First-principles data

According to HISS, Ca6Cr2O in Fm-3m, #225 (remark: not the ground state) has a net moment of 1.1 μB per atom.
According to r2SCAN meta-GGA, Bi2TeO6 in Cmce, #64 (+2% axial strain in the [010] direction) has a lattice constant a of 5.371 Å, a lattice constant b of 16.98 Å, a lattice constant c of 5.356 Å, a density of 8.726 g/cm³, a mean distance to the nearest neighbour of 2.054 Å and a shortest distance from Te to its first shell of neighbours of 1.877 Å.
At the DFT (PBEsol) level, TaCr2InB4 in Pmmm, #47 shows a bulk modulus of 222 GPa.
At the mBJ level, BeSc2SiN4 in I-42m, #121 shows a hole mass (harmonic mean over directions) of 1.984 m_e.
According to HLE17, Ag3Cu5 in P2/m, #10 ((001) plane strained biaxially by +3%, remaining dimensions unchanged) (remark: doubtful: the k-mesh, or the interpolation on it, may be too coarse) has a density of states within about 0.2 eV of the Fermi level of 0.267 states/eV per atom.
According to DFT (PBEsol), YAg5 in C2/m, #12 (remark: doubtful: it relaxed to a cell whose proportions differ from the given one's by over 8%) has a lowest optical phonon at the zone centre (negative if imaginary) of 70.98 cm⁻¹.
According to r2SCAN meta-GGA, PdPt3Si4 in P-1, #2 (-4.5% axial strain in the [100] direction) has a volume of 15 Å³ per atom.
According to N12, V3CAs in Cmcm has a density of states within about 0.2 eV of the Fermi level of 0.825 states/eV per atom.
At the MACE-MPA-0 (machine-learned potential) level, Rb2KHg3Sb2 in R-3m, #166 (remark: doubtful: it relaxed to a cell whose proportions differ from the given one's by over 8%) shows a volume of 42 Å³ per atom.
At the MACE-MPA-0 (machine-learned potential) level, Ru5NiSi6 in C2/m, #12 shows a shear modulus (Hill average) of 82.48 GPa, a Young's modulus (Hill average) of 224.9 GPa, a Poisson's ratio (Hill average) of 0.363, a longitudinal speed of sound in a polycrystal of 6.861 km/s, a transverse speed of sound in a polycrystal of 3.179 km/s and an elastic Debye temperature of 460.3 K.
According to HSE06 hybrid DFT, NiB4 in R-3m, #166 has a density of states within about 0.2 eV of the Fermi level of 0.102 states/eV per atom, a shear modulus (Hill average) of 176.7 GPa, a Young's modulus (Hill average) of 433.3 GPa, an elastic constant C11 of 432.7 GPa, an elastic constant C12 of 117.4 GPa and an elastic constant C13 of 194.2 GPa.
At the HSE06 hybrid DFT level, BaTaO3 in Pm-3m, #221 (same cell size and shape as BaPuO3) shows a density of states within about 0.2 eV of the Fermi level of 0.278 states/eV per atom.
At the M08-SO level, PbNb2O6 (lead niobate) in Pmma, #51 shows a calculated band gap of 6.0 eV.
Experiment gives Se (P3121) a highest zone-centre phonon of 237 cm⁻¹ (trigonal selenium, single crystal, A1, Raman). According to DFT (PBEsol), Se (elemental selenium) in P3121, #152 (remark: without LO-TO splitting) has a top optical phonon of 201 cm⁻¹.
According to r2SCAN meta-GGA, LiNdSe2 in R-3m has an elastic constant C33 of 57.10 GPa, an elastic constant C44 of 15.19 GPa, a largest spin moment on one atom of 3.031 μB, a Poisson's ratio (Hill average) of 0.284, a longitudinal speed of sound in a polycrystal of 3.534 km/s and a transverse speed of sound in a polycrystal of 1.940 km/s.
According to HSE06+D3, CTe2 in Pbcn has a calculated smallest direct gap of 1.596 eV and a hole mass (harmonic mean over directions) of 0.491 m_e.